Simulation summary

Tl2AgAsSe4 in P1, #1, neutral arsenic-on-thallium antisite defect (AsTl) (next to 1 Ag, 1 As, 6 Se and 2 Tl), 32-atom supercell / PBEsol / average outward breathing displacement of the defect's nearest neighbours: -0.204 Å / maximum atomic displacement in the host lattice: 1.701 Å
Y6SbTe3S2 in C2/m, #12, neutral missing yttrium atom (VY) (site 1 of 2), 36-atom supercell / r2SCAN / average outward breathing displacement of the defect's nearest neighbours: 0.004 Å / maximum atomic displacement in the host lattice: 0.202 Å
Ni5Pt6Co in P4/mmm, #123, neutral missing nickel atom (VNi) (site 3 of 3), 48-atom supercell / r2SCAN / average outward breathing displacement of the defect's nearest neighbours: -0.028 Å / maximum atomic displacement in the host lattice: 0.040 Å
Pb3MgS4 in R-3m, #166, neutral missing sulfur atom (VS) (next to 6 Pb), 32-atom supercell / r2SCAN / average outward breathing displacement of the defect's nearest neighbours: -0.088 Å / maximum atomic displacement in the host lattice: 0.093 Å
Al2Pt3Sc in P6_3/mmc, #194, neutral scandium-on-aluminum antisite defect (ScAl), 48-atom supercell / r2SCAN / average outward breathing displacement of the defect's nearest neighbours: 0.061 Å / maximum atomic displacement in the host lattice: 0.095 Å
W2Ru3Ir3 in P-6m2, neutral Ir vacancy, 24-atom cell / r2SCAN / average outward breathing displacement of the defect's nearest neighbours: -0.023 Å / maximum atomic displacement in the host lattice: 0.042 Å
CoCs3H6 in Fm-3m, #225, neutral missing cesium atom (VCs) (6-fold site), 30-atom supercell / r2SCAN / average outward breathing displacement of the defect's nearest neighbours: 0.029 Å / maximum atomic displacement in the host lattice: 0.166 Å
Ni2YGeP in I4mm, #107, neutral missing germanium atom (VGe), 25-atom supercell / r2SCAN / average outward breathing displacement of the defect's nearest neighbours: -0.035 Å / maximum atomic displacement in the host lattice: 0.057 Å
Ge2Si in C2221, neutral Ge-on-Si antisite, 24-atom cell / r2SCAN / average outward breathing displacement of the defect's nearest neighbours: 0.040 Å / maximum atomic displacement in the host lattice: 0.075 Å
ZrSnO3 in R-3, #148, neutral missing tin atom (VSn), 40-atom supercell / r2SCAN+rVV10 / average outward breathing displacement of the defect's nearest neighbours: 0.282 Å / maximum atomic displacement in the host lattice: 0.405 Å
MoW2VSi8 in P4/mmm, #123, neutral tungsten-on-vanadium antisite defect (W(V)), 48-atom supercell / r2SCAN / average outward breathing displacement of the defect's nearest neighbours: 0.033 Å / maximum atomic displacement in the host lattice: 0.037 Å
AuPtRh2Mg4 in R-3m, #166, neutral missing rhodium atom (VRh), 32-atom supercell / r2SCAN / average outward breathing displacement of the defect's nearest neighbours: -0.023 Å / maximum atomic displacement in the host lattice: 0.047 Å
Al2GaIn4As7 in R3m, #160, neutral missing aluminum atom (VAl) (site 2 of 2), 42-atom supercell / r2SCAN / average outward breathing displacement of the defect's nearest neighbours: -0.563 Å / maximum atomic displacement in the host lattice: 2.163 Å
TaSi3C4 in Amm2, #38, neutral missing silicon atom (VSi) (site 1 of 2), 32-atom supercell / r2SCAN / average outward breathing displacement of the defect's nearest neighbours: 0.226 Å / maximum atomic displacement in the host lattice: 0.304 Å
ZnAgPd3 in C2/m, #12, neutral missing silver atom (VAg), 30-atom supercell / r2SCAN / average outward breathing displacement of the defect's nearest neighbours: -0.037 Å / maximum atomic displacement in the host lattice: 0.122 Å
RhTa2C in R-3m, #166, neutral missing tantalum atom (VTa), 28-atom supercell / r2SCAN / average outward breathing displacement of the defect's nearest neighbours: 0.037 Å / maximum atomic displacement in the host lattice: 0.271 Å
VTiO3 in R32, #155, neutral missing oxygen atom (Va(O)) (site 1 of 2), 40-atom supercell / r2SCAN (remark: not the ground state) / average outward breathing displacement of the defect's nearest neighbours: 0.011 Å / maximum atomic displacement in the host lattice: 0.106 Å
Zn5SeTe4 in Cm, neutral Te vacancy (site 2 of 4), 30-atom cell / r2SCAN / average outward breathing displacement of the defect's nearest neighbours: -0.328 Å / maximum atomic displacement in the host lattice: 1.120 Å
Cd2MgTe3 in P3m1, #156, neutral missing cadmium atom (VCd) (site 4 of 4), 36-atom supercell / r2SCAN / average outward breathing displacement of the defect's nearest neighbours: -0.192 Å / maximum atomic displacement in the host lattice: 0.209 Å
SnNiZr10Sb4 in C2, #5, neutral tin-on-zirconium antisite defect (SnZr) (6-fold site), 32-atom supercell / r2SCAN / average outward breathing displacement of the defect's nearest neighbours: 0.094 Å / maximum atomic displacement in the host lattice: 0.188 Å
TiHf4S4Se6 in P3m1, #156, neutral missing hafnium atom (VHf) (site 3 of 4), 45-atom supercell / r2SCAN+D3(BJ) / average outward breathing displacement of the defect's nearest neighbours: -0.224 Å / maximum atomic displacement in the host lattice: 0.893 Å
Cd3SSeTe in Pm, #6, neutral selenium-on-sulfur antisite defect (SeS) (site 1 of 2), 24-atom supercell / HSE06 / average outward breathing displacement of the defect's nearest neighbours: 0.078 Å / maximum atomic displacement in the host lattice: 0.101 Å
Zn5CdMgO7 in R3m, #160, neutral cadmium-on-zinc antisite defect (CdZn) (site 3 of 5), 42-atom supercell / HSE06 / average outward breathing displacement of the defect's nearest neighbours: 0.170 Å / maximum atomic displacement in the host lattice: 0.175 Å
Zn2Cu2PdTi2 in R-3m, #166, neutral palladium-on-zinc antisite defect (PdZn), 28-atom supercell / r2SCAN / average outward breathing displacement of the defect's nearest neighbours: 0.001 Å / maximum atomic displacement in the host lattice: 0.406 Å